| crystal | symmetry | case | functional | remark | result |
|---|---|---|---|---|---|
| Li2AgTaSeS3 | Cm | Cm ordered phase, 50% dissimilar pairs | TM | doubtful: it includes the strain energy of another functional's geometry | energy relative to the Cm order with 100% unlike pairs 192.8 meV/atom |
| In4AlGa5As8Bi2 | C2 | +2.25% shear strain between [010] and [100] | PET-MAD-S 1.6 (machine-learned potential) | - | energy relative to the unstrained cell 1.620 meV/atom; shear stress 0.881 GPa |